Calculated properties

DFT (r2SCAN) run on Ca2Zn5Al (space group Cmcm) finished: per-atom electron population of the occupied Zn(3d) states = 10, Zn 3d-band center vs. EF (occupied states) = -7.42 eV, per-atom electron population of the occupied Al(3p) states = 3.3, Al 3p-band center vs. EF (occupied states) = -1.85 eV
DFT (r2SCAN) run on HoCoIn5 (space group P4/mmm) finished: per-atom electron population of the occupied Ho(5d) states = 2.5, Ho 5d-band center vs. EF (occupied states) = -2.52 eV, per-atom electron population of the occupied Co(3d) states = 8.0, Co 3d-band center vs. EF (occupied states) = -1.36 eV, per-atom electron population of the occupied In(5s) states = 1.1, In 5s-band center vs. EF (occupied states) = -5.92 eV
DFT (r2SCAN) run on CrMn4Co10Ge5 (space group R-3m) finished: per-atom electron population of the occupied Cr(3d) states = 5.2, Cr 3d-band center vs. EF (occupied states) = -1.94 eV, per-atom electron population of the occupied Mn(3d) states = 5.8, Mn 3d-band center vs. EF (occupied states) = -2.40 eV, per-atom electron population of the occupied Co(3d) states = 8.0, Co 3d-band center vs. EF (occupied states) = -1.99 eV
r2SCAN+U run on CoMnCrO4 (space group P4122) finished: per-atom electron population of the occupied Co(3d) states = 7.2, centre of gravity of the occupied Co 3d states with respect to the top of the valence band = -3.63 eV, per-atom electron population of the occupied Mn(3d) states = 4.9, centre of gravity of the occupied Mn 3d states with respect to the top of the valence band = -4.36 eV, per-atom electron population of the occupied Cr(3d) states = 4.1, centre of gravity of the occupied Cr 3d states with respect to the top of the valence band = -3.04 eV
DFT (r2SCAN) run on Ba2CuGa3Sn4 (space group P-4m2, #115) finished: per-atom electron population of the occupied Ga(4p) states = 2.3, Ga 4p-band center vs. EF (occupied states) = -3.71 eV, per-atom electron population of the occupied Sn(5s) states = 1.4, Sn 5s-band center vs. EF (occupied states) = -7.40 eV, per-atom electron population of the occupied Sn(5p) states = 2.9, Sn 5p-band center vs. EF (occupied states) = -2.96 eV
DFT (r2SCAN) run on La2Ti2SiO9 (space group C2/m, #12) finished: per-atom electron population of the occupied La(5d) states = 1.1, centre of gravity of the occupied La 5d states with respect to the top of the valence band = -2.29 eV, per-atom electron population of the occupied La(4f) states = 0.2, centre of gravity of the occupied La 4f states with respect to the top of the valence band = -1.31 eV, per-atom electron population of the occupied Ti(3d) states = 1.9, centre of gravity of the occupied Ti 3d states with respect to the top of the valence band = -2.95 eV
DFT (r2SCAN) run on Cs4Pa3Si4O17 (space group C2/m, #12) finished: per-atom electron population of the occupied Si(3p) states = 0.9, Si 3p-band center vs. EF (occupied states) = -7.52 eV, per-atom electron population of the occupied O(2p) states = 4.9, O 2p-band center vs. EF (occupied states) = -5.69 eV
DFT (r2SCAN) run on CaPtZn2Si (space group Imm2, #44) finished: per-atom electron population of the occupied Pt(5d) states = 9.2, Pt 5d-band center vs. EF (occupied states) = -3.68 eV, per-atom electron population of the occupied Zn(3d) states = 10, Zn 3d-band center vs. EF (occupied states) = -7.58 eV, per-atom electron population of the occupied Si(3p) states = 3.7, Si 3p-band center vs. EF (occupied states) = -3.34 eV
r2SCAN+rVV10 run on C5H9ClN6O2 (space group P21, #4) finished: per-atom electron population of the occupied C(2p) states = 2.5, centre of gravity of the occupied C 2p states with respect to the top of the valence band = -5.60 eV, per-atom electron population of the occupied H(1s) states = 0.6, centre of gravity of the occupied H 1s states with respect to the top of the valence band = -6.62 eV, per-atom electron population of the occupied O(2p) states = 4.1, centre of gravity of the occupied O 2p states with respect to the top of the valence band = -4.50 eV
DFT (r2SCAN) run on La2NiIr4Ge3 (space group P-4m2, #115) finished: per-atom electron population of the occupied Ir(5d) states = 8.1, Ir 5d-band center vs. EF (occupied states) = -2.98 eV, per-atom electron population of the occupied Ge(4s) states = 1.4, Ge 4s-band center vs. EF (occupied states) = -9.54 eV, per-atom electron population of the occupied Ge(4p) states = 2.8, Ge 4p-band center vs. EF (occupied states) = -4.08 eV
DFT (r2SCAN) run on Pd5CuAs (space group P4/mmm, #123) finished: per-atom electron population of the occupied As(4p) states = 3.3, As 4p-band center vs. EF (occupied states) = -5.03 eV
DFT (r2SCAN) run on La4CoPt3 (space group Pmm2) finished: per-atom electron population of the occupied La(5d) states = 2.2, La 5d-band center vs. EF (occupied states) = -2.42 eV, per-atom electron population of the occupied La(4f) states = 0.2, La 4f-band center vs. EF (occupied states) = -2.13 eV, per-atom electron population of the occupied Pt(5d) states = 8.9, Pt 5d-band center vs. EF (occupied states) = -3.41 eV
DFT (r2SCAN) run on LaIrAl (space group Pnma, #62) finished: per-atom electron population of the occupied La(5d) states = 2.3, La 5d-band center vs. EF (occupied states) = -2.51 eV, per-atom electron population of the occupied La(4f) states = 0.2, La 4f-band center vs. EF (occupied states) = -1.92 eV, per-atom electron population of the occupied Ir(5d) states = 8.1, Ir 5d-band center vs. EF (occupied states) = -2.68 eV
r2SCAN+U run on Tl2Cu(CO3)2 (space group P21/c, #14) finished: per-atom electron population of the occupied Tl(6s) states = 1.8, centre of gravity of the occupied Tl 6s states with respect to the top of the valence band = -3.01 eV, per-atom electron population of the occupied Tl(6p) states = 0.6, centre of gravity of the occupied Tl 6p states with respect to the top of the valence band = -3.59 eV, per-atom electron population of the occupied Cu(3d) states = 9.2, centre of gravity of the occupied Cu 3d states with respect to the top of the valence band = -3.56 eV
DFT (r2SCAN) run on Ru2MnGe (space group P4/mmm) finished: per-atom electron population of the occupied Ru(4d) states = 7.5, Ru 4d-band center vs. EF (occupied states) = -2.79 eV, per-atom electron population of the occupied Mn(3d) states = 5.5, Mn 3d-band center vs. EF (occupied states) = -2.96 eV, per-atom electron population of the occupied Ge(4s) states = 1.3, Ge 4s-band center vs. EF (occupied states) = -10.02 eV
DFT (r2SCAN) run on Al2Te2O7 (space group C2/c, #15) finished: per-atom electron population of the occupied Al(3p) states = 0.7, centre of gravity of the occupied Al 3p states with respect to the top of the valence band = -4.24 eV, per-atom electron population of the occupied Te(5s) states = 1.4, centre of gravity of the occupied Te 5s states with respect to the top of the valence band = -8.37 eV, per-atom electron population of the occupied Te(5p) states = 1.9, centre of gravity of the occupied Te 5p states with respect to the top of the valence band = -4.79 eV